Simulation summary

| compound | system | method | remark | result |
|---|---|---|---|---|
| CH2C(O)CHC(C)O* dissociation to CHC(O)CHC(C)O* + H* at the (111) surface of molybdenum | - | harmonic transition-state theory on optB88-vdW//rev-vdW-DF2 | the same calculation in rev-vdW-DF2 missed its lab check on barriers | log10 of the forward rate coefficient in s⁻¹ at 200 °C 2.6; log10 of the forward rate coefficient in s⁻¹ at 300 °C 4.5; log10 of the forward rate coefficient in s⁻¹ at 400 °C 5.9; log10 kb (s⁻¹ per site, unit coverages) at 300 °C 4.2 |
| reaction Ru(cymene)* + O* → Ru(cyclo[C(C(CH3)2)CHCHC(CH3)CHCH])* + OH* on Ru(10-11) | cymene: p-cymene | harmonic transition-state theory on rev-vdW-DF2 | this method missed its lab check on barriers; the barrier may be too low, as DFT didn't follow the whole path | log10(kf/s⁻¹) at 200 °C, per site at unit coverages -1.2; log10(kf/s⁻¹) at 300 °C, per site at unit coverages 1.3; log10(kf/s⁻¹) at 400 °C, per site at unit coverages 3.1; log10 kb (s⁻¹ per site, unit coverages) at 300 °C 0.2 |
| the reaction RhO(MeCp)* → Rh(MeCp)* + O* on Rh(111) | - | harmonic transition-state theory on rev-vdW-DF2 | this method missed its lab check on barriers | log10 of the forward rate coefficient in s⁻¹ at 200 °C 11.5; log10 of the forward rate coefficient in s⁻¹ at 300 °C 11.8; log10 of the forward rate coefficient in s⁻¹ at 400 °C 12.0; log10 kb (s⁻¹ per site, unit coverages) at 300 °C 9.2 |
| the reaction Ir(acac)(CO)2* → Ir(CH3C(O)CC(CH3)O)(CO)2* + H* on Ir(111) precovered with 6.2 CH3 per nm² | 1.61 nm² cell, acac: acetylacetonate | harmonic transition-state theory on rev-vdW-DF2 | this method missed its lab check on clean surfaces' barriers; the barrier may be too high, as the path starts above the reactants' lowest state; may be too fast, as any rise to the separated fragments isn't counted | log10 of the forward rate coefficient in s⁻¹ at 200 °C -6.1; log10 of the forward rate coefficient in s⁻¹ at 300 °C -2.9; log10 of the forward rate coefficient in s⁻¹ at 400 °C -0.7; log10 of the reactive sticking coefficient at 300 °C, neglecting site blocking by the layer -8.2 |
| reaction CoCp(CO)* → Co(Cp)* + CO* on Co/Si-terminated CoSi2(110) | - | harmonic transition-state theory on RPBE//rev-vdW-DF2 | - | log10 of the forward rate coefficient in s⁻¹ at 200 °C 6.3; log10 of the forward rate coefficient in s⁻¹ at 300 °C 7.5; log10 of the forward rate coefficient in s⁻¹ at 400 °C 8.2; log10 kb (s⁻¹ per site, unit coverages) at 300 °C 5.3 |
| bond cleavage in MoO(NH2)Cl3* yielding MoO(NH2)Cl2* and Cl* on the Mo/N-terminated (001) facet of β-phase Mo2N | - | harmonic transition-state theory on optB88-vdW//rev-vdW-DF2 | the same calculation in rev-vdW-DF2 missed its lab check on barriers | log10 of the forward rate coefficient in s⁻¹ at 200 °C 11.4; log10 of the forward rate coefficient in s⁻¹ at 300 °C 11.7; log10 of the forward rate coefficient in s⁻¹ at 400 °C 11.8; log10 kb (s⁻¹ per site, unit coverages) at 300 °C 4.0 |